[r2SCAN+rVV10] Ge-doped, O-deficient polar orthorhombic Pca2_1 ZrO2 with Ge on 3.12% of cation sites and uncompensated vacancies on 3.12% of O sites, zero stress, single Zr31GeO62 SQS cell, homogeneous polarization switching with polar and spacer layers interchanged (remark: not checked against measurements): polarisation switching barrier = 33.8 meV per formula unit, energy difference between the reversed and initial states at fixed dopant positions = 10.5 meV per formula unit, half of the polarisation reversal 2P_s along the c-axis = 51.6 μC/cm2
[HSE06 on r2SCAN+rVV10 geometries] Zn,O-codoped wurtzite GaN with 8.33% of the cation sites occupied by Zn and 8.33% of the anion sites by O, no applied stress, one quasirandom Ga44Zn4N44O4 supercell, single-domain homogeneous reversal by way of the h-BN-type structure (remark: not checked against measurements): polarisation switching barrier = 442.7 meV per formula unit